DFT results

According to revTPSS, Nd<sub>3</sub>Ni<sub>13</sub>B<sub>2</sub> (P6/mmm) has a lattice constant a of 4.951 Å and a c-axis length of 10.786 Å. Experiment gives Nd3Ni13B2 (P6/mmm) a = 5.026, c = 10.959 Å (298 K).